1. Co2InNi in Cmmm, on the lattice of Co2PdNi: PW91 total magnetic moment per atom 0.69 μB per atom
2. orthorhombic Mg3AsBi in Cmme, pressure: 1 GPa: r2SCAN+D3(BJ) density of states within about 0.2 eV of the Fermi energy 0.234 states/eV per atom
3. PdAu in R-3m, +2.4% biaxial strain in the (0001) plane: EAM (force field) strain energy 11.04 meV atom⁻¹, ⟨σ_∥⟩ (tension positive) 4.376 GPa
4. cubic Cd3HgTe4 in P-43m, (001) biaxial strain, ε = +2%: BLYP V/N 39.5 Å3/atom